DFT results

gaseous WCp2H2⁻, doublet, anion of: bis(cyclopentadienyl)dihydridotungsten / ωB97X-D3(BJ) (remark: the ion is at best metastable) / highest Hirshfeld spin population on one cyclopentadienyl ligand 0.31 / Hirshfeld spin density on each terminal H of the central W atom 0.01